First-principles data

amorphous InGaZnO4, O atom (neighbours Ga at 1.90 Å (which has 4 O), Zn at 2.05 Å (4 O), In at 2.16 Å (5 O), In at 2.30 Å (6 O)), defect-free, quenched sample 3
functional: HSE06 ΔSCF on r²SCAN geometries
remark: not checked against measurements; a learned potential made the glass
O 1s chemical shift in binding energy, referenced to the average of all O sites in the defect-free film: 0.29 eV